Task: estimate the r2SCAN meta-GGA result for an O atom (neighbours Ga at 1.85 Å (which has 4 O), Zn at 2.00 Å (4 O), Zn at 2.08 Å (5 O), Zn at 2.28 Å (5 O); H at 2.00 Å; 2.0 Å from the defect) at interstitial H (charge 0; as H on metal; nearest metals Zn at 1.8 Å, Ga at 2.3 Å, Zn at 2.4 Å, Ga at 2.5 Å and Ga at 3.3 Å) in InGaZnO4 (amorphous, quench rate = 270 K/ps) (remark: a learned potential made the glass; the structure isn't a minimum in HSE06; this form is never the stable one in HSE06).
Answer: s-orbital spin population in the atom's PAW sphere 0.008 electrons and p-orbital spin population in the atom's PAW sphere 0.112 electrons